Q: What does rev-vdW-DF2 give for solid Cu(thd)2 (molecular crystal, space group P21/c, 2 formula units per primitive cell) (remark: this method missed its lab check on differences between like compounds)?
A: The ΔE_ZPE (gas minus crystal) is -2.1 kJ mol⁻¹.

Task: estimate the ωB97X-D3(BJ) result for the gas-phase insertion SiH(CH3)3 + SiCl2 → CH3Si(CH3)2SiHCl2.
Answer: length of the reacting Si–H bond in the first reactant 1.49 Å, MBO(Si–H) for the reacting bond in the first reactant 0.94 and Si partial charge in the first reactant (Hirshfeld scheme) 0.36 e

Task: estimate the B3LYP-D4/C-PCM result for the third transition state in the aqueous cleavage of the B-O bond of B(OH)2-OSi(OH)3 (a cluster model of borosilicate glass) by acid hydrolysis with H3O⁺ (6 further explicit waters, etchant at 1 mol/L, associative path; at this point: B-O breaks and H transfer).
Answer: B–O distance to the leaving group 1.661 Å and magnitude of the unstable-mode frequency 557 cm-1

Task: estimate the HSE06 result for a Te-on-P substitution adjacent to a missing Ga atom in cubic gallium phosphide (charge +1, spin 3/2, about C3v symmetry, nucleus: P with 4 Ga at 2.36 to 2.37 Å, 3.79 Å from the atom with the most spin, mean of 3 alike) (remark: the ground state is unsure; the isotropic part lacks core polarization).
Answer: isotropic ³¹P hyperfine coupling constant 14.8 MHz and axial hyperfine parameter b of phosphorus-31 (with A∥ = a + 2b) 6.36 MHz

Task: estimate the DD-PBE0 on r2SCAN geometries result for an extra Ir atom in organosilicate glass (SiCOH) with one methyl group to three Si (charge +1, Fermi level at mid-gap, mean over cells' lowest sites) (remark: not checked against measurements; the glass is a bond-switching model).
Answer: insertion energy relative to an isolated Ir atom -1.75 eV

Task: estimate the LC-ωPBE result for a C dangling bond on a C adatom above a subsurface second-layer C, back-bonded to three Si, near the interface of SiO2 with the polar (0001) and (000-1) faces of 4H-SiC (0.5 Å into the amorphous SiO2 from interface 1, the Si face, (0001), of 4H-SiC against SiO2, total charge 0, reaction: C• + HF → C-F + H) (remark: one path at one site in one model; the released atom ends up bonded, not free; an end point may not be fully relaxed; the path dips below its start; not checked against measurements).
Answer: initial-state energy, EIS, with the lone neutral dangling bond and HF in the gas phase as the energy zero -0.12 eV

Q: What does TASK give for H_i near the SiO2/Si0.75Ge0.25(001) interface, Si0.75Ge0.25 strained to Si (0.9 Å into the amorphous SiO2 from interface 2, bonded to 1 O at charge +1, bonded to 1 Si at charge -1) (remark: one site in one model; its rebonding leaves an atom further out short of a bond; a lower state of another sort isn't counted; the same calculation in HSE06 missed its lab check)?
A: The 0/-1 trap level above the Si0.75Ge0.25 valence band edge is 0.47 eV.

Q: What does HSE06 on r2SCAN geometries give for a Zn atom (bonded to 4 O; 2.81 Å from the defect) at interstitial H (charge -1; as a hydroxyl; nearest metals Zn at 2.5 Å, Zn at 2.8 Å, In at 2.8 Å, In at 2.8 Å and Zn at 2.8 Å) in a-InGaZnO (In:Ga:Zn = 5:1:3) (remark: such values missed their lab check; a learned potential made the glass; it may ionize in a larger cell; metals trap two of the electrons, and in HSE06 such forms are almost never as stable as charge +1; includes a lasting rearrangement of the glass)?
A: The nuclear quadrupole coupling constant C_Q of ⁶⁷Zn is 22.6 MHz.

Q: What does r2SCAN give for an In atom (bonded to 4 O; 3.51 Å from the defect) at an O vacancy (charge 0; the missing O was bonded to 1 In, 1 Ga and 2 Zn; nearest metals Ga at 1.6 Å, Zn at 1.7 Å, In at 2.1 Å, Zn at 2.6 Å and Ga at 3.3 Å) in a-InGaZnO (In:Ga:Zn = 1:1:4) (remark: such values missed their lab check, which had only other elements; a learned potential made the glass)?
A: The ¹¹⁵In NMR quadrupolar coupling parameter C_Q is -188 MHz and the quadrupole asymmetry parameter η is 0.67.

Q: What does G0W0@ωB97X-D3(BJ)//ωB97X-D3(BJ) give for gaseous Mo(NtBu)2(NMe2) (name: bis(tert-butylimido)(dimethylamido)molybdenum) (remark: not checked against measurements)?
A: The negative of the energy of occupied level 1 relative to vacuum, counted from the highest, degenerate levels grouped is 7.1 eV, the negative of the energy of occupied level 2 relative to vacuum, counted from the highest, degenerate levels grouped is 8.3 eV, the negative of the energy of occupied level 3 relative to vacuum, counted from the highest, degenerate levels grouped is 8.6 eV, the negative of the energy of occupied level 4 relative to vacuum, counted from the highest, degenerate levels grouped is 9.6 eV, the negative of the energy of occupied level 5 relative to vacuum, counted from the highest, degenerate levels grouped is 9.8 eV and the negative of the energy of occupied level 6 relative to vacuum, counted from the highest, degenerate levels grouped is 9.9 eV.

Task: estimate the ωB97X-D3(BJ) result for the transition state of the gas-phase protolysis Ir(acac)(cod) + (CH3)2NNH2 → Ir(CH3N(CH3)NH)(cod) + Hacac (singlet path; Hacac: acetylacetone (enol), acac: acetylacetonate, cod: 1,5-cyclooctadiene).
Answer: forming H–O bond length 0.99 Å and MBO(H···O) for the bond being formed 0.82

Task: estimate the r2SCAN+rVV10 on rev-vdW-DF2 geometries result for an ordered monolayer of the amine C4H11N (R-NH2 → RNH2*, R = butyl) on pristine TiC(100) (3.57 molecules per nm², 1 per cell) (remark: not checked against measurements).
Answer: energy change per molecule on reaction of the gas with the uncoated surface (negative if energy is released) -1.24 eV and work function Φ of the uncoated substrate 4.57 eV

Q: What does PBEsol ΔSCF on r2SCAN+rVV10 geometries give for a surface O atom (bonded to 2 Ta, and to Ti of the adsorbate; 1.7 Å below the adsorbate-free surface's top heavy atom; one of 2 alike) beside the adsorbed product of the step O-H* + TiCl4 → O-TiCl3* + HCl on a-Ta2O5 with OH coverage of 4.7 nm⁻² (coverage 0.79 per nm²) (remark: its lab check passed, but had no case like this; one small patch, and a learned potential made the glass; the surface is metastable, as it has a lower form; the product may have lower forms)?
A: The binding energy Eb of the oxygen 1s level with respect to the vacuum level of the surface without adsorbates (calibrated to one measured line) is 535.22 eV and the O 1s CLS relative to the substrate component is -0.12 eV.

Q: What does HSE06 give for interstitial O near the interface of Al2O3 on Al0.25Ga0.75N(0001) (0.5 Å into the Al0.25Ga0.75N from interface 1, the Ga face, (0001), of Al0.25Ga0.75N against Al2O3, bonded to 1 Al + 3 Ga at charge +2, bonded to 1 Al + 2 Ga at charge -2) (remark: one site in one model; its depth differs with its charge; this method missed its lab check)?
A: The isotropic 14N hyperfine splitting constant of the atom bearing the most spin density, in the -1 charge state is 24.6 MHz.

Task: estimate the LAK on r2SCAN geometries result for an O atom (bonded to 1 In, 1 Ga and 2 Zn at 1.96 to 2.12 Å) in amorphous In-Ga-Zn oxide (In:Ga:Zn = 2:3:1) (defect-free, quenched sample 3) (remark: such values missed their lab check; a learned potential made the glass).
Answer: C_Q(¹⁷O) -0.84 MHz

Task: estimate the RPBE//rev-vdW-DF2 result for CH2CHCHC* → CHCHCHC* + H* on the Si/Ti-terminated C54-TiSi2(131) surface (lattice parameters a < b < c) (remark: not checked against measurements).
Answer: reaction energy relative to isolated adsorbed species, without coadsorbate interactions 0.16 eV

Q: What does HSE06 ΔSCF on r2SCAN+rVV10 geometries give for an F atom (bonded to B; F-B 1.34 Å) of intact adsorbed BF3 on clean GaAs(110) surface (coverage 0.74 per nm²) (remark: its lab check passed, but had no case like this)?
A: The binding energy Eb of the fluorine 1s level with respect to the vacuum level of the surface without adsorbates (calibrated to one measured line) is 690.90 eV.

Task: estimate the r2SCAN result for an O atom (bonded to 3 Ga; 2.42 Å from the defect) at an O vacancy holding one H (charge +1; as H on metal; the missing O was bonded to 4 Ga; nearest metals Ga at 1.9 Å, Ga at 2.1 Å, Ga at 2.5 Å, Ga at 2.7 Å and Ga at 3.0 Å) in amorphous In-Ga-O with In:Ga = 1:5 (remark: such values missed their lab check; a learned potential made the glass; the structure isn't a minimum in HSE06; includes a lasting rearrangement of the glass).
Answer: C_Q(¹⁷O) 5.15 MHz and quadrupole asymmetry parameter η 0.59

Q: What does ωB97X-D3(BJ) give for the reactant complex of the gas-phase protolysis NiCp2 + PH3 → Ni(PH2)Cp + CpH (triplet)?
A: The r(Ni–C) of the scissile bond is 2.20 Å, the nickel-carbon bond order from Mayer analysis for the bond that the reaction breaks is 1.86, the r(H–P) of the scissile bond is 1.42 Å, the hydrogen-phosphorus bond order from Mayer analysis for the bond that the reaction breaks is 0.98, the nickel–phosphorus distance for the bond that the reaction forms is 4.30 Å and the Mayer bond order (MBO) of the Ni–P bond created during the reaction is 0.00.

Task: estimate the r2SCAN result for an O atom (bonded to 1 Ga and 3 Zn; 3.09 Å from the defect) at an O vacancy holding one H (charge +1; as H on metal; the missing O was bonded to 1 Ga and 2 Zn; nearest metals Zn at 1.6 Å, Zn at 1.9 Å, Ga at 2.8 Å, Ga at 3.2 Å and Ga at 3.4 Å) in amorphous Ga-Zn-O with Ga:Zn = 1:1 (remark: such values missed their lab check; a learned potential made the glass; includes a lasting rearrangement of the glass).
Answer: C_Q(¹⁷O) -2.45 MHz and quadrupole asymmetry parameter η 0.51

Task: estimate the HSE06 result for substitutional C adjacent to substitutional S in diamond cubic silicon (in its lowest form at each charge).
Answer: (+1/0) thermodynamic transition level above the valence band edge 0.41 eV, pressure coefficient of ε(+1/0) − EV -13 meV/GPa and pressure coefficient of the (+1/0) transition level relative to the conduction band, as depth below the CBM -4 meV/GPa

Task: estimate the DD-PBE0 on HSE06 geometries result for a Zr-on-In substitution adjacent to the F interstitial in bixbyite indium oxide [Ia-3] (charge +1, spin 1/2, on the In site with 6 O at a mean 2.19 Å, about C1 symmetry) (remark: a lower, rearranged state exists).
Answer: total fluorine spin population 0.07 electrons, total indium spin population -0.01 electrons, total oxygen spin population 0.96 electrons and total zirconium spin population -0.01 electrons

Q: What does RPBE//rev-vdW-DF2 give for IrCl(CO)3 adsorbed on Si-terminated IrSi(011) (axes b < a < c) precovered with 10.2 H per nm² (1.57 nm² cell) (remark: the same calculation in rev-vdW-DF2 missed its lab check on clean surfaces; the layer rearranges into a higher form than its reference, and a lower one may exist)?
A: The ΔE_ads (negative for stable adsorption) is -0.49 eV.

Task: estimate the LDA result for rutile TiO2 with 1 Al for Ti and 1 interstitial H in 8 formula units (lowest arrangement found, (101) film clamped to the lattice of SnO2, space group P1) (remark: not checked against measurements; for one orientation of the dopants; the film keeps a shear from its dopants' order).
Answer: in-plane strain imposed via the basal lattice parameter (positive = tensile) 4.09 % and c-parameter misfit strain imposed on the film plane (+ tensile, − compressive) 9.56 %

Q: What does PBEsol ΔSCF on r2SCAN geometries give for an Y-on-Al substitution adjacent to the H interstitial in corundum (alumina) (charge +1, atom: O with 1 H at 0.99 Å, 3 Al at 1.93 to 2.19 Å and 1 Y at 2.40 Å, 1.0 Å from the defect) (remark: such values missed their lab check)?
A: The O 1s BE shift vs. pristine crystal is 2.20 eV.

Task: estimate the LDA on r2SCAN+rVV10 geometries result for a vacuum-separated HfO2 (-111) slab containing 6 cation layers and constructed from the monoclinic structure (space group P21/c) (with 2 H2O taken up on each face, doped with 2 La for Hf and 1 O vacancy per 44 Å² cell, dopants in the second cation layer) (remark: not checked against measurements).
Answer: La doping energy ΔE with uptake of La2O3 (hexagonal) and release of HfO2 (monoclinic) 0.648 eV per La

Q: What does r2SCAN with semicore states give for a Ga atom (bonded to 5 O at 1.85 to 2.22 Å) in amorphous Ga-Zn-O with Ga:Zn = 5:1 (defect-free, quenched sample 5) (remark: such values missed their lab check; a learned potential made the glass)?
A: The quadrupole interaction constant C_Q of the ⁷¹Ga nucleus is 24.2 MHz.

Task: estimate the r2SCAN with semicore states result for an O atom (bonded to 1 In, 2 Ga and 1 Zn at 1.89 to 2.20 Å) in a-InGaZnO (In:Ga:Zn = 1:4:1) (defect-free, quenched sample 3) (remark: such values missed their lab check; a learned potential made the glass).
Answer: C_Q(¹⁷O) 2.21 MHz

Q: What does r2SCAN give for the recoil ejection of HCl from the surface of rearranged form of bare monoclinic HfO2(001), then modified (added HCl: 8.5 per nm²) (kick along the outward normal to the group HCl as a whole, which has no covalent bonds to the surface and whose Cl is outermost, 1.06 nm² cell at 0 K) (remark: not checked against measurements)?
A: The energy cost of removing a neutral HCl group with both fragment and surface held rigid is 0.15 eV.

Task: estimate the r2SCAN ΔSCF on r2SCAN+rVV10 geometries result for a Si atom (bonded to 3 C and Cl) of intact adsorbed SiMe3Cl on clean GaN(10-10) surface (coverage 1.01 per nm²) (remark: not checked against measurements; at best metastable, as a reacted form is lower).
Answer: ΔBE(Si 2p3/2) vs. Si bonded to 3 C and 1 Cl in Me3SiCl(g) -0.12 eV, ground-state (initial-state) contribution to the Si 2p3/2 binding-energy shift relative to Si bonded to 3 C and Cl in gaseous SiMe3Cl 1.09 eV and final-state (screening) part of the Si 2p3/2 shift relative to Si bonded to 3 C and Cl in gaseous SiMe3Cl -1.21 eV

Q: What does r2SCAN give for C replacing O, with added H, close to the interface of the a-SiO2/a-InGaZnO4 heterostructure, model no. 2 (1.7 Å into the amorphous SiO2 from interface 1) (remark: one site in one model; includes a wider rearrangement of the stack; an unsure charge correction; the passivant doesn't stay bonded at the defect; not checked against measurements)?
A: The energy required to remove the H atom to a free neutral atom at fixed defect charge +4 is 2.75 eV and the energy required to remove the H atom to a free neutral atom at fixed defect charge +3 is 2.89 eV.

Task: estimate the ωB97M-V//ωB97X-D3(BJ) result for the gas-phase dissociation SbCl2(OiPr)⁻ → SbCl2⁻ + OiPr (remark: not checked against measurements; a ground state's spin is unsure).
Answer: 0 K dissociation energy 2.77 eV